When trigonal PdTiTeO₆ in P3̄1c, no. 163 is calculated with DFT (r2SCAN), the shear modulus of elasticity is 63.2 GPa, the Young's modulus is 165 GPa, the Poisson's ratio σ is 0.30, the ρ_calc is 5.93 g/cm^3, the bulk modulus of elasticity is 129 GPa and the universal anisotropy is 0.53.
We ran DFT (r2SCAN) on orthorhombic MoSi in Cmcm, no. 63 and found that its shear modulus of elasticity is 124 GPa, its Young's modulus is 314 GPa, its Poisson's ratio σ is 0.27, its ρ_calc is 7.34 g/cm^3, its bulk modulus of elasticity is 221 GPa and its universal anisotropy is 0.37.
We ran DFT (r2SCAN) on tetragonal CaLaPd₅Ge₂ in P4/mmm, no. 123 and found that its shear modulus of elasticity is 33.8 GPa, its Young's modulus is 91.5 GPa, its Poisson's ratio σ is 0.36, its ρ_calc is 8.46 g/cm^3, its bulk modulus of elasticity is 105 GPa and its universal anisotropy is 0.41.
When monoclinic Ca₂TiWO₆ in P2₁/c, no. 14 is calculated with r²SCAN+U, the shear modulus of elasticity is 87.0 GPa, the Young's modulus is 226 GPa, the Poisson's ratio σ is 0.30, the ρ_calc is 5.83 g/cm^3, the bulk modulus of elasticity is 187 GPa and the universal anisotropy is 0.48.